formula; system; method; remark; Zr 3d5/2 core-level binding energy (CLBE, from the surface's pre-adsorption vacuum level, aligned to one measured peak) [eV]
clean (-111) face of ZrO2 in the monoclinic phase; "surface Zr atom (bonded to 6 O, and to O of the adsorbate; 1.4 Å below the adsorbate-free surface's top heavy atom; one of 3 alike) beside intact adsorbed Mo(CO)6, coverage = 0.75/nm2"; r2SCAN ΔSCF on r2SCAN+rVV10 geometries; "its lab check passed, but had no case like this; its calibration, in a metal, may not carry over; less sure, as electrons probably drifted into a level that the hole pulls down; less sure for a transition metal in a compound"; 186.74